Formula & Case & Method & Remark & Segregation energy relative to a substitutional site in bulk CoSi2 (negative = favorable segregation) [eV] \\
\hline
Sn_Co at the Σ11 (113)[1-10] symmetric tilt grain boundary in CaF2-type CoSi2 & most open Co substitutional site, solute coverage 1/0.94 nm⁻² & r2SCAN & not checked against measurements & -0.80 \\